Calculated properties

Calculations on rhombohedral V3Mo3Sn2 [No. 155] with DFT-PBEsol yield a density of electronic states g(E) within roughly 0.4 eV on either side of the Fermi level of 0.570 states/eV per atom. Calculations on TiFeTe [F-43m] with SCAN+rVV10 yield a calculated max. energy gap near E_F of 1.325 eV and a calculated energy of the lowest unoccupied state relative to the highest occupied state of 1.325 eV. With r²SCAN+SOC, we obtain for a neutral S vacancy (V(S)) (next to 2 Ti and 1 W) in orthorhombic Ti2WMoS8 [No. 25] (24-atom cell) a density of electronic states g(E) within roughly 0.4 eV on either side of the Fermi level of 0.415 states/eV per atom. With r²SCAN+SOC, we obtain for Hg-site Ga (Ga(Hg)) in tetragonal AgHg2AlSe4 [No. 121] (1 in 8) (remark: doubtful: it includes the strain energy of another functional's geometry) a substitution energy E_sub of -0.10 eV. Calculations on a (10-10) film of Ti2NiAl3 (about 9 Å thick (on the ordered crystal's own axes), with Pt for the outermost Al) with DFT-HSE06 (remark: doubtful) yield an electron work function of 4.07 eV. With PET-OMat-S (machine-learned potential), we obtain for hexagonal MgZrAl [No. 189] a lowest ω_opt(Γ) (< 0 if imaginary) of 117.3 1/cm. With DFT-PBEsol, we obtain for orthorhombic SrAuGa2Sn (100) [No. 44] (8.7 Å film) an electron work function of 3.89 eV. With BLYP, we obtain for tetragonal Co3Si [No. 139] a density of electronic states g(E) within roughly 0.2 eV on either side of the Fermi level of 1.199 states/eV per atom, an average electron speed at the Fermi level of 2.112 10⁵ m/s, a spin polarisation of the electronic states near the Fermi level of -33.37 % and a maximum local spin moment of 1.175 Bohr magnetons. Calculations on the (11-20) surface of Na3LuCl6 [R-3] (14.0 Å film) with DFT-PBEsol yield a calculated lowest direct bandgap of 4.560 eV. With PET-MAD-S 1.6 (machine-learned potential), we obtain for rhombohedral Mg2Au4AgAl [No. 166] a lowest ω_opt(Γ) (< 0 if imaginary) of 41.47 1/cm. Calculations on tetragonal AgVF6 [No. 132] with DFT-r2SCAN yield a lattice parameter a of 4.790 angstrom and a length of lattice vector c of 9.136 angstrom. Calculations on a 2D slab of monoclinic HfSbSe4 [No. 12] (1 layer) with DFT-r2SCAN (remark: doubtful: it includes the strain energy of another functional's geometry) yield a formation enthalpy of -0.83 eV per atom. Calculations on tetragonal Co4AlSi3Ge4 [No. 121] with PET-OMat-S (machine-learned potential) yield a compression modulus of 130 GPa. Calculations on a neutral H interstitial in WMn2Pt9 [P4/mmm] (24-atom cell) with DFT-r2SCAN yield a density of electronic states g(E) within roughly 0.4 eV on either side of the Fermi level of 0.569 states/eV per atom, a spin polarisation of the electronic states near the Fermi level of 13.87 %, a net spin magnetic moment per cell of 20.34 Bohr magnetons and a maximum local spin moment of 4.161 Bohr magnetons. Calculations on RuRh2 [I4/mmm] with DFT-HSE06 yield a calculated band gap of 0.00 eV. Calculations on tetragonal Ta2Nb (100) [No. 139] (9.8 Å film) with DFT-r2SCAN yield a surface energy σ of 2.58 J/m². Calculations on C-site Br (Br(C)) in NaCl-type HfC (1 in 16) with DFT-HSE06 yield a substitution energy E_sub of 2.50 eV. With DFT-r2SCAN, we obtain for a neutral He interstitial in Fr2NbSeBr5 [I4mm] (36-atom cell, from the pure elements) an energy of formation of 0.15 eV. Calculations on monoclinic Au3Ag4In2 [No. 12] with DFT (LDA) (remark: doubtful: it includes the strain energy of another functional's geometry) yield a formation enthalpy of -0.10 eV per atom. With DFT-PBEsol, we obtain for monoclinic Ta4Nb2C5 (110) [No. 12] (9.0 Å film) a calculated band gap of 0.00 eV. Calculations on orthorhombic ScTeSe (010) [No. 63] (21.7 Å film) with DFT-r2SCAN yield a surface energy σ of 0.53 J/m². With DFT-PBEsol, we obtain for a (110) slab of TiPt (about 8 Å thick, with Au for the outermost Pt) an electron work function of 4.33 eV. With r²SCAN+D3(BJ), we obtain for a 2D slab of hexagonal YHBrI [No. 186] (3 layers) (remark: doubtful) an electron affinity of 2.56 eV. With HSEsol, we obtain for rhombohedral Ta2NbCo9 (0001) [No. 166] (18.5 Å film) (remark: doubtful) an electron work function of 5.09 eV.